Simulation summary

With DFT (r2SCAN), we obtain for a near-interface N vacancy complexed with 2 F atoms for SiO2 on the polar faces of GaN (1.3 Å into the GaN from interface 1, the Ga face, (0001), of GaN against SiO2) (remark: one site in one model; the defect moves or rebonds away from this site; includes a wider rearrangement of the stack; a lower state of another sort isn't counted; its rebonding leaves an atom further out short of a bond; not checked against measurements) a binding energy w.r.t. 2 gas-phase F atoms (positive when bound), Fermi level at the valence band edge of GaN of 6.98 eV and a binding energy relative to 2 atomic F (positive if bound), Fermi level at the center of the GaN bandgap of 9.35 eV.
Calculations on O-deficient site (V_O) with 2 F added, close to the a-HfO2/a-SiO2 interface (2.0 Å into the amorphous HfO2 from interface 1) with HISS (remark: one site in one model; a nearby site is lower; a lower state of another sort isn't counted; not checked against measurements) yield a binding energy of 2 F relative to free atoms (positive = bound), in charge state +1 before and after of 8.97 eV.
With HSE06+D3(BJ), we obtain for a Se vacancy with added 2 F near the interface of amorphous Al2O3 on monolayer WSe2 (1.6 Å into the monolayer WSe2 from interface 1) (remark: one site in one model; the passivant doesn't stay bonded at the defect; not checked against measurements) a binding energy (positive if bound) relative to 2 free F atoms (Fermi level at the CBM of monolayer WSe2) of 9.85 eV.
With hybrid DFT (HSE06), we obtain for a complex of one oxygen vacancy and 2 fluorine atoms near the interface of amorphous SiO2 with the β-Ga2O3(-201) substrate (1.0 Å into the β-Ga2O3 from interface 1) (remark: one site in one model; not checked against measurements) a binding energy of 2 F relative to free atoms (positive = bound), in charge state +1 before and after of 8.29 eV, a binding energy of 2 F relative to free atoms (positive = bound), in charge state 0 before and after of 10.83 eV, a binding energy (positive if bound) relative to 2 free F atoms (Fermi level at the VBM of β-Ga2O3) of 4.36 eV, a binding energy (positive if bound) relative to 2 free F atoms (Fermi level at mid-gap of β-Ga2O3) of 7.69 eV and a binding energy (positive if bound) relative to 2 free F atoms (Fermi level at the CBM of β-Ga2O3) of 10.83 eV.